Simulation summary

compound & symmetry & system & theory & result \\
\hline
NbSi2 & P6222 & Ga(i) migration & r2SCAN meta-GGA & m_Ga, lowest-energy state 0 μ_B; ground-state relaxation volume 20.1 Å3; shortest Ga–Si interatomic distance in the most stable configuration 2.26 Å; shortest Ga–Nb interatomic distance in the most stable configuration 2.52 Å \\
RuSi & Pm-3m & Ga migration by the interstitial mechanism & r2SCAN meta-GGA & m_Ga at the TS 0 μ_B; V_rel (saddle point) 27.6 Å3; minimum Ga-Si distance at the transition state 2.13 Å; minimum Ga-Ru distance at the transition state 2.31 Å \\